Within HSE06 hybrid DFT, a germanium substitutional on indium (next to 3 S and 3 Se) in In4Se3S2 (space group C2/m) (site fraction 1/12) is found to have a D(E) averaged from about 0.4 eV below to about 0.4 eV above EF of 0.167 states/eV per atom.
Within r2SCAN meta-GGA, the (110) surface of AuAg8 (space group I4/mmm) (18.2 Å thick layer) is found to have a surface energy per unit area of 1.0 J m-2.
Within DFT (PBEsol), KRbGeI4 (space group Cmcm) (remark: doubtful: it relaxed to a cell whose proportions differ from the given one's by over 8%) is found to have a formation energy from the elements of -1.2 eV per atom.
NaCuF3 (space group Pnma) was studied in HSE06 hybrid DFT, where its calculated bandgap equals 4.2 eV.
Mg2PtAl (space group P6_3/mmc) was studied in HSE06 hybrid DFT (remark: doubtful: it includes the strain energy of another functional's geometry), where its formation energy from the elements equals -0.8 eV per atom.
A lead substitutional on lutetium in zircon-type lutetium orthovanadate (space group I4_1/amd) (site fraction 1/6) was studied in HSE06 hybrid DFT, where its calculated largest gap near EF equals 2.309 eV and its calculated gap between the highest occupied and lowest unoccupied levels equals 0.000 eV. Experiment gives undoped LuVO4 (I41/amd) a band gap of 3.8 eV (single crystal).
A neutral vacancy on the nickel sublattice (next to 7 Fe, 4 Ni and 1 Si) in Fe5Ni6Si (space group C2/m) (calculated in a cell of 24 atoms) was studied in DFT (PBEsol), where its D(E) averaged from about 0.4 eV below to about 0.4 eV above EF equals 0.880 states/eV per atom, its degree of spin polarisation around EF equals -32.34 %, its total spin moment ms of the cell equals 29.9 μ_B and its largest single-site spin moment (m_max) equals 2.520 μ_B.
The (100) surface of SrCuNiP2 (space group I-4m2) (6.0 Å thick layer) was studied in HSE06 hybrid DFT (remark: doubtful), where its D(E) averaged from about 0.2 eV below to about 0.2 eV above EF equals 0.396 states/eV per atom.